| crystal | space group | functional | result |
|---|---|---|---|
| Al2CdS4 | Pc | r²SCAN | r²SCAN fraction of the positive part of CTE(300 K) compensated by modes with γ_i < 0 0.00 %; direction-averaged CLTE at 300 K (full QHA with r2SCAN) 7.8 10⁻⁶/K |
| B2O6RhY | C2/c | r²SCAN | r²SCAN fraction of the positive part of CTE(300 K) compensated by modes with γ_i < 0 0.00 %; direction-averaged CLTE at 300 K (full QHA with r2SCAN) 6.1 10⁻⁶/K |
| Al3HgNi2 | R-3m | r²SCAN | r²SCAN fraction of the positive part of CTE(300 K) compensated by modes with γ_i < 0 0.00 %; direction-averaged CLTE at 300 K (full QHA with r2SCAN) 12.4 10⁻⁶/K |
| inverse Heusler CoFe2Ga | - | r²SCAN | r²SCAN fraction of the positive part of CTE(300 K) compensated by modes with γ_i < 0 0.00 %; direction-averaged CLTE at 300 K (full QHA with r2SCAN) 17.4 10⁻⁶/K; estimated high-temperature thermal pressure coefficient (r2SCAN) 8.08 MPa/K |